With DFT-r2SCAN, we obtain for the Ni-Pt-Ga compound NiPt9Ga2 [P4/mmm, No. 123] a Drude plasma energy ħΩ_p of 3.82 eV, a root mean square (RMS) electron velocity on the Fermi surface of 3.16 ×10⁵ m/s, a ρ0 × λ of 11.6 ×10⁻¹⁶ Ω m², a lowest free-carrier plasma energy of 3.09 eV, an ωp,max of 4.13 eV and a resistivity–mean free path product along the best axis of 9.91 ×10⁻¹⁶ Ω m².

Calculations on silver manganese selenide (AgMnSe2) [P-3m1, No. 164] with DFT-r2SCAN yield a CIE L* of 56, an a* of -4, a colour coordinate b* of -10 and a C* value in CIELAB color space of 11.

Calculations on BiRhTeO6 [P-31c, No. 163] with r²SCAN shifted to the HSE06 gap yield a long-wavelength refractive index of 2.31, a high-frequency dielectric constant of 5.35, a real refractive index (589 nm) of 2.43, a long-wavelength refractive-index anisotropy of 0.111, a birefringence value (Δn) at λ = 589 nm of 0.133 and an optical absorption edge at 1 μm⁻¹ (direct transitions only) of 2.74 eV.

With r²SCAN + spin-orbit coupling, we obtain for WMo2Te2Se4 [P3m1, No. 156] a valence-band spin splitting of 190 meV and a spin-splitting energy ΔE (CB) of 19 meV.

Calculations on In2Ta3S6 [R32] with DFT-r2SCAN yield an average Bader volume of In of 31.3 Å3, an average Bader volume of Ta of 13.1 Å3 and an average Bader volume of S of 23.4 Å3.

With DFT-r2SCAN, we obtain for the Rh-Pt-Cu-In compound RhPtCuIn [F-43m, No. 216] a C11 of 224 GPa, a C12 of 171 GPa and a C44 of 94.4 GPa.

With DFT-r2SCAN, we obtain for LuRh4B4 [I41/acd] a resistivity–mean free path product along the worst axis of 22.1 ×10⁻¹⁶ Ω m².

Calculations on NaVOF4·H2O [Pna21, No. 33] with DFT-r2SCAN yield a sodium electric field gradient (Vzz) of 0.184 ×10²¹ V/m², a Na quadrupolar asymmetry parameter ηQ of 0.56, an absolute value of eQV_zz/h at the sodium nucleus of 0.463 MHz, a maximum sodium nuclear quadrupole resonance (NQR) frequency of 0.243 MHz, a vanadium electric field gradient (Vzz) of -1.80 ×10²¹ V/m² and a V quadrupolar asymmetry parameter ηQ of 0.23.

Calculations on LuNi2SiH [Cmcm, No. 63] with DFT-r2SCAN yield an absolute value of eQV_zz/h at the nickel nucleus of 4.30 MHz, a maximum nickel nuclear quadrupole resonance (NQR) frequency of 2.29 MHz, a silicon electric field gradient (Vzz) of 0.94 ×10²¹ V/m², a Si quadrupolar asymmetry parameter ηQ of 0.97, a hydrogen electric field gradient (Vzz) of 0.90 ×10²¹ V/m² and a H quadrupolar asymmetry parameter ηQ of 0.02.

With DFT-r2SCAN, we obtain for the Ba-Mg-In-Al compound BaMg2In4Al [R-3m, No. 166] a real dielectric function ε1(633 nm) of -18 and an imaginary part of the relative permittivity at 633 nm of 25.

With r²SCAN+rVV10 shifted to the HSE06 gap, we obtain for C3H2Cl3N3 [P21/c, No. 14] a long-wavelength refractive index of 1.78, a high-frequency dielectric constant of 3.18, a real refractive index (589 nm) of 1.82, a long-wavelength refractive-index anisotropy of 0.240, a birefringence value (Δn) at λ = 589 nm of 0.274 and an Abbe value of 29.

Calculations on Cs2TeI4Cl2 [I4/mmm, No. 139] with r²SCAN+rVV10 yield a mean Bader effective charge QB of Cs of 0.85 e, a mean Bader effective charge QB of Te of 1.22 e, a mean Bader effective charge QB of I of -0.42 e and a mean Bader effective charge QB of Cl of -0.62 e.

Calculations on rubidium neptunium fluoride (Rb4NpF10) [I4/m, No. 87] with r²SCAN+U yield an average Bader volume of Rb of 25.8 Å3, an average Bader volume of Np of 13.5 Å3 and an average Bader volume of F of 16.2 Å3.

With DFT-r2SCAN, we obtain for YZn6Ga6 [Immm] a C11 of 88.1 GPa, a C12 of 62.2 GPa, a C13 of 59.1 GPa, a C22 of 132 GPa, a C23 of 65.9 GPa and a C33 of 114 GPa.

Calculations on SrNiPdZn [R3m] with DFT-r2SCAN yield a real dielectric function ε1(633 nm) of -3.9 and an imaginary part of the relative permittivity at 633 nm of 13.

Calculations on copper manganese rhodium selenide (CuMnRhSe4) [Imma, No. 74] with DFT-HSE06 yield a calculated electronic band gap of 0.00 eV.

Calculations on KScSn2Br8 [P2/m] with r²SCAN+rVV10 yield an E(VB) − E(VB−1) of 0.09 eV.

With DFT-r2SCAN, we obtain for the Hf-Ni-Sn compound Hf5NiSn3 [P63/mcm, No. 193] a mean Bader effective charge QB of Hf of 1.21 e, a mean Bader effective charge QB of Ni of -1.46 e and a mean Bader effective charge QB of Sn of -1.53 e.

Calculations on Cm5O4(SeO3)2Br3 [C2/m, No. 12] with DFT-r2SCAN yield a formation energy per atom of -2.58 eV atom⁻¹.

With r²SCAN+U, we obtain for monoclinic KCrF3 an electron DOS mass mde of 7.8 m0, an effective density of states in the conduction band at 300 K of 5.5e+20 per cm³, an energy of the next same-spin conduction band above the lowest conduction band of 0.02 eV, a mh* of 6.9 m0, a density of states effective mass of holes of 13 m0 and an effective density of states at the valence band edge at 300 K of 1.1e+21 per cm³.

With GW (G₀W₀@r²SCAN), we obtain for gallium aluminum antimonide (Ga2AlSb3) [I-4m2, No. 119] a calculated smallest direct gap of 1.22 eV, a quasiparticle renormalization factor Z at the VBM of 0.77, a Z(CBM) of 0.78, a calculated band gap with SOC of 1.01 eV and a calculated Eg^dir (with SOC) of 1.01 eV.

Calculations on the Ni-Pd-Cu compound NiPd9Cu2 [P4/mmm, No. 123] with DFT-r2SCAN yield a nickel electric field gradient (Vzz) of 6.86 ×10²¹ V/m², a Ni quadrupolar asymmetry parameter ηQ of 0.00, an absolute value of eQV_zz/h at the nickel nucleus of 26.9 MHz, a maximum nickel nuclear quadrupole resonance (NQR) frequency of 13.4 MHz, a copper electric field gradient (Vzz) of 0.19 ×10²¹ V/m² and a Cu quadrupolar asymmetry parameter ηQ of 0.00.

Calculations on TcSi [P213] with DFT-r2SCAN yield a density of states at the Fermi level of 0.68 per eV per atom.

With DFT-r2SCAN, we obtain for KTl2SbF6 [P21/c, No. 14] an occupation n_3p per K atom of 6.0, an occupied K 3p band centre relative to the VBM of -11.99 eV, an occupation n_6s per Tl atom of 1.9, an occupied Tl 6s band centre relative to the VBM of -3.49 eV, an occupation n_6p per Tl atom of 0.4 and an occupied Tl 6p band centre relative to the VBM of -3.92 eV.

With DFT-r2SCAN, we obtain for the V-Fe-Ni compound V6Fe5Ni [Immm, No. 71] a V/N of 12.6 Å3/atom.

Calculations on scandium aluminum nitride (Sc3AlN) [Pm-3m, No. 221] with DFT-r2SCAN yield a reflectance at 450 nm of 57 %, a reflectance at 550 nm of 50 %, a reflectance at 633 nm of 53 % and a reflectance at 650 nm of 53 %.

With r²SCAN+rVV10, we obtain for TaBr2Cl2 [Immm, No. 71] an E(VB) − E(VB−1) of 1.04 eV.

With DFT-HSE06, we obtain for Na2MnGeBr6 [R3] a calculated smallest direct gap of 3.70 eV.

Calculations on Y2Ir3ZnGa4 [P-4m2] with DFT-r2SCAN yield an imaginary dielectric function ε2 (interband only) at 3 eV of 11 and an imaginary dielectric function ε2 (interband only) at 5 eV of 8.3.

With DFT-r2SCAN, we obtain for the Au-Al compound Au7Al [Fm-3m, No. 225] a B0 of 153 GPa.

With DFT-r2SCAN, we obtain for the Sc-Ni-Ag compound Sc6Ni2Ag [Immm, No. 71] a calculated electronic band gap of 0.00 eV.

With DFT-r2SCAN, we obtain for ScGeNbO6 [P42nm, No. 102] an energy above hull (E_hull) of 64 meV per atom, an E_coh per atom of 6.27 eV atom⁻¹ and a calculated density of 5.15 g cm⁻³.